DFT results

Task: estimate the MS1 result for cubic CsRbO (F-43m).
Answer: mh* (harmonic average over directions) 2.897 m_e

Q: What does TM give for monoclinic SrBiBO4 (C2/m)?
A: The mh* (harmonic average over directions) is 4.097 m_e.

Q: What does MGGAC give for SrMg2P2O8 (R-3) (remark: doubtful)?
A: The mh* (harmonic average over directions) is 2.521 m_e.

Task: estimate the PBEsol result for OsSi4Sb4 (P1).
Answer: mh* (harmonic average over directions) 0.865 m_e, Voigt–Reuss–Hill shear modulus 56.71 GPa, Young's modulus (Voigt–Reuss–Hill average) 140.7 GPa, isotropic Poisson ratio (VRH) 0.240 and longitudinal wave speed cL in a polycrystal 5.076 km s⁻¹

Task: estimate the mTASK result for orthorhombic Ca4TeSeF4 (Cmmm).
Answer: mh* (harmonic average over directions) 0.591 m_e

Q: What does TM give for tetragonal CsRbGeF4Br2 (I-4m2) (remark: doubtful)?
A: The mh* (harmonic average over directions) is 3.324 m_e.

Q: What does EV93 give for Sr3Ta2O8 (R-3m) (remark: doubtful)?
A: The mh* (harmonic average over directions) is 2.410 m_e.

Q: What does TASK give for rhombohedral Cs2SnHgCl6 (R-3)?
A: The mh* (harmonic average over directions) is 0.521 m_e.

Task: estimate the r2SCAN result for CuAu-ordered InCuS2 (P-4m2).
Answer: mh* (harmonic average over directions) 0.224 m_e
Measurements on InCuS2 (roquesite, I-42d) find a hole mass of 1.3 m_e (Hall effect).

Q: What does PBEsol give for monoclinic In2AlAs2P (Cm)?
A: The mh* (harmonic average over directions) is 0.117 m_e, the Voigt–Reuss–Hill shear modulus is 32.46 GPa, the Young's modulus (Voigt–Reuss–Hill average) is 83.44 GPa, the isotropic Poisson ratio (VRH) is 0.285 and the estimated Vickers hardness (empirical correlation) is 4.901 GPa.

Q: What does LDA (VWN) give for trigonal ScInAlN3 (P-3m1)?
A: The mh* (harmonic average over directions) is 0.590 m_e.

Task: estimate the vdW-DF3-opt1 result for orthorhombic Zn2AsN3 (Cmc21).
Answer: mh* (harmonic average over directions) 0.913 m_e